{"compound": "marcasite-type OsSb2", "method": "r²SCAN", "Debye temperature derived from elastic moduli [K]": 353.2}
{"compound": "HfAgGa", "space_group": "Amm2", "method": "PET-OMat-S (machine-learned potential)", "Debye temperature derived from elastic moduli [K]": 281.4}
{"compound": "Pt2CuAl", "space_group": "I4/mmm, tetragonal", "method": "HSE06", "Debye temperature derived from elastic moduli [K]": 328.4}
{"compound": "TiNbRu", "space_group": "I4mm", "method": "PBEsol", "Debye temperature derived from elastic moduli [K]": 454.5}
{"compound": "CaPdLiZn", "space_group": "R3m, rhombohedral", "method": "PBEsol", "Debye temperature derived from elastic moduli [K]": 241.8}
{"compound": "K2Sb2SSe3", "space_group": "P1, triclinic", "method": "LDA", "Debye temperature derived from elastic moduli [K]": 166.6}
{"compound": "K2PbSnP2", "space_group": "P3m1, trigonal", "method": "LDA", "Debye temperature derived from elastic moduli [K]": 230.9}
{"compound": "Cu2Hg2Sc2TeS5", "space_group": "P1, triclinic", "method": "PBEsol", "Debye temperature derived from elastic moduli [K]": 174.1}
{"compound": "IrCuZnAl", "space_group": "I-4m2, tetragonal", "method": "HSE06", "Debye temperature derived from elastic moduli [K]": 273.8}
{"compound": "IrNiSi2", "space_group": "Pmn2_1, orthorhombic", "method": "PBEsol", "Debye temperature derived from elastic moduli [K]": 468.8}
{"compound": "CaMgSe2", "space_group": "R-3m", "method": "PBEsol", "Debye temperature derived from elastic moduli [K]": 347.1}
{"compound": "YAgCuIn", "space_group": "F-43m", "method": "PBEsol", "Debye temperature derived from elastic moduli [K]": 248.7}
{"compound": "Pt3Cu2Ge", "space_group": "Cmmm", "method": "r²SCAN", "Debye temperature derived from elastic moduli [K]": 277.2}
{"compound": "Tl6MoO12", "space_group": "R-3", "method": "PBEsol", "Debye temperature derived from elastic moduli [K]": 274.5}
{"compound": "Rh2PtAl", "space_group": "P4/mmm", "method": "PBEsol", "Debye temperature derived from elastic moduli [K]": 397.4}
{"compound": "HfZrO", "space_group": "P3m1, trigonal", "method": "PBEsol", "Debye temperature derived from elastic moduli [K]": 415.3}
{"compound": "V2CGe", "space_group": "R3m, rhombohedral", "method": "SevenNet-0 (machine-learned potential)", "Debye temperature derived from elastic moduli [K]": 389.4}
{"compound": "BaSrIn", "space_group": "F-43m, cubic", "method": "PBEsol", "Debye temperature derived from elastic moduli [K]": 140.5}
{"compound": "CsRb3I8", "space_group": "Cm, monoclinic", "method": "r²SCAN", "Debye temperature derived from elastic moduli [K]": 74.36}
{"compound": "Pt2CuIn", "space_group": "I4/mmm, tetragonal", "method": "PBEsol", "Debye temperature derived from elastic moduli [K]": 271.2}
{"compound": "KAlSe2", "space_group": "C2, monoclinic", "method": "PET-MAD-S 1.6 (machine-learned potential)", "Debye temperature derived from elastic moduli [K]": 148.9}
{"compound": "Pt4Te4SSe3", "space_group": "Cm", "method": "rVV10", "Debye temperature derived from elastic moduli [K]": 202.7}
{"compound": "HfTiNbIn", "space_group": "P4mm", "method": "PBEsol", "Debye temperature derived from elastic moduli [K]": 285.2}
{"compound": "MgBeZn2Te4", "space_group": "R3m, rhombohedral", "method": "PBEsol", "Debye temperature derived from elastic moduli [K]": 224.4}
{"compound": "Sc5SbAs4", "space_group": "Immm", "method": "PBEsol", "Debye temperature derived from elastic moduli [K]": 379.2}
{"compound": "In4NP2As", "space_group": "R3m, rhombohedral", "method": "HSE06", "Debye temperature derived from elastic moduli [K]": 281.4}
{"compound": "Ge3HfO8", "space_group": "C2/m, monoclinic", "method": "PBEsol", "Debye temperature derived from elastic moduli [K]": 627.9}
{"compound": "Mg3SSe2", "space_group": "Immm, orthorhombic", "method": "r²SCAN", "Debye temperature derived from elastic moduli [K]": 447.4}
{"compound": "MgHgZnS3", "space_group": "P3m1, trigonal", "method": "PBEsol", "Debye temperature derived from elastic moduli [K]": 243.4}
{"compound": "CaMgBiH", "space_group": "P4/nmm, tetragonal", "method": "HSE06", "Debye temperature derived from elastic moduli [K]": 254.3}
{"compound": "InGa2Sb3", "space_group": "C2221", "method": "PBEsol", "Debye temperature derived from elastic moduli [K]": 230.2}
{"compound": "MgIn2GeN4", "space_group": "I-42m, tetragonal", "method": "PBEsol", "Debye temperature derived from elastic moduli [K]": 464.9}